{"formula": "monoclinic sodium antimony disulfide", "xc": "r2SCAN", "mass density [g/cm³]": 3.56, "energy relative to competing phases [meV/atom]": -55, "atomisation energy per atom [eV per atom]": 3.19, "observed": "NaSbS2 (β, NaCl type, high-temperature modification, Fm-3m): density 3.6 g/cm³ (X-ray density)"}
{"formula": "Ag2SiO3", "sg": "P212121", "xc": "r²SCAN+rVV10", "mass density [g/cm³]": 6.11, "energy relative to competing phases [meV/atom]": 9, "atomisation energy per atom [eV per atom]": 4.88, "observed": "density 6070 kg/m³ (orthorhombic)"}
{"formula": "barium calcium tungstate (Ba2CaWO6)", "sg": "I4/m", "xc": "r2SCAN", "mass density [g/cm³]": 6.66, "energy relative to competing phases [meV/atom]": -70, "atomisation energy per atom [eV per atom]": 6.18}
{"formula": "Ti4Fe2As3", "sg": "Amm2", "xc": "r2SCAN", "mass density [g/cm³]": 6.65, "energy relative to competing phases [meV/atom]": 47, "atomisation energy per atom [eV per atom]": 4.83, "total DOS at the Fermi energy [per eV per atom]": 0.43}
{"formula": "NbMo3B4", "sg": "Amm2", "xc": "r2SCAN", "mass density [g/cm³]": 8.33, "energy relative to competing phases [meV/atom]": 7, "atomisation energy per atom [eV per atom]": 6.59, "total DOS at the Fermi energy [per eV per atom]": 0.38}
{"formula": "Y2Ge3O9", "sg": "P63/m", "xc": "r2SCAN", "mass density [g/cm³]": 4.43, "energy relative to competing phases [meV/atom]": 103, "atomisation energy per atom [eV per atom]": 5.78}
{"formula": "TaRh5Ga4", "sg": "R-3m", "xc": "r2SCAN", "mass density [g/cm³]": 11.48, "energy relative to competing phases [meV/atom]": 62, "atomisation energy per atom [eV per atom]": 5.31, "total DOS at the Fermi energy [per eV per atom]": 0.75}
{"formula": "LiCu", "sg": "Fd-3m", "xc": "r2SCAN", "mass density [g/cm³]": 4.68, "energy relative to competing phases [meV/atom]": 42, "atomisation energy per atom [eV per atom]": 2.73, "total DOS at the Fermi energy [per eV per atom]": 0.35}
{"formula": "Y2Zn3", "sg": "Cmmm", "xc": "r2SCAN", "mass density [g/cm³]": 5.88, "energy relative to competing phases [meV/atom]": 69, "atomisation energy per atom [eV per atom]": 2.89, "total DOS at the Fermi energy [per eV per atom]": 0.78}
{"formula": "ordered Sn0.5Ge0.5O2", "sg": "I41md", "xc": "r2SCAN", "mass density [g/cm³]": 6.60, "energy relative to competing phases [meV/atom]": 50, "atomisation energy per atom [eV per atom]": 4.88}
{"formula": "Cu7Ag", "sg": "P4/mmm", "xc": "r2SCAN", "mass density [g/cm³]": 9.39, "energy relative to competing phases [meV/atom]": 50, "atomisation energy per atom [eV per atom]": 3.72, "total DOS at the Fermi energy [per eV per atom]": 0.29}
{"formula": "CdIn4P4S", "sg": "R3m", "xc": "r²SCAN+rVV10", "mass density [g/cm³]": 4.75, "energy relative to competing phases [meV/atom]": 8, "atomisation energy per atom [eV per atom]": 3.35}
{"formula": "Hf5MnZn4", "sg": "P4/mmm", "xc": "r2SCAN", "mass density [g/cm³]": 11.63, "energy relative to competing phases [meV/atom]": 19, "atomisation energy per atom [eV per atom]": 4.31, "total DOS at the Fermi energy [per eV per atom]": 0.32}
{"formula": "BiCu16B15Se32", "sg": "I-4", "xc": "r²SCANh", "mass density [g/cm³]": 5.81, "energy relative to competing phases [meV/atom]": 47}
{"formula": "PtCu6", "sg": "R-3", "xc": "r2SCAN", "mass density [g/cm³]": 11.33, "energy relative to competing phases [meV/atom]": 16, "atomisation energy per atom [eV per atom]": 4.23, "total DOS at the Fermi energy [per eV per atom]": 0.31}
{"formula": "delafossite CuRhO2", "sg": "R-3m", "xc": "r²SCAN+U", "mass density [g/cm³]": 7.02, "energy relative to competing phases [meV/atom]": -50}